Calculated properties

| crystal | system | theory | remark | result |
|---|---|---|---|---|
| NO adsorbed on the Ru(0001) surface precovered with 5.9 × 10^14 CH3/cm² | 1.02 nm² surface supercell | r2SCAN+rVV10//rev-vdW-DF2 | the same calculation in rev-vdW-DF2 missed its lab check on clean surfaces | chemisorption or physisorption energy (negative if bound) -2.85 eV; change in E_ads with respect to the pristine surface (positive = less strongly bound) 0.05 eV |
| bilayer of GaSe-type GaInTe2 (Te-Ga-In-Te from the bottom) on GaSe-type GaInTe2 (Te-In-Ga-Te from the bottom) midway between AbbA BaaB and AbbA CbbC stacking | stacking sequence read from the bottom up, capital letters denote anions | optB86b-vdW | not checked against measurements; sensitive to the choice of valence shells | E_rel vs. AbbA BaaB stacking 18.42 meV per unit cell; distance from the top atomic plane of the lower layer to the bottom atomic plane of the upper layer 3.486 angstrom |
| TiN(111), with a full layer of NH in the places of the next N | band of the skeletal bend at Mo bonded to Cl, N and two O (one mode per cell) at the reacting site after the step N-H* + MoO2Cl2 → N-MoO2Cl* + HCl, 0.9 nm² cell | rev-vdW-DF2 | not checked against measurements; an idealized termination; the product may have lower forms | IR intensity per cell from the dynamic dipole normal to the surface 1.1 km/mol |
| interstitial O2 molecule in a-InGaO with In:Ga = 1:5 | void-adjacent site whose q = 0 configuration is triplet O2 with neither O metal-bound | HSE06 | a learned potential made the glass; not checked against measurements, and a related check on crystals missed; one site in one model | (0/2-) defect level below the bottom of the conduction band 0.71 eV; (0/-) defect level below the bottom of the conduction band 0.49 eV; (-/2-) defect level below the bottom of the conduction band 0.94 eV |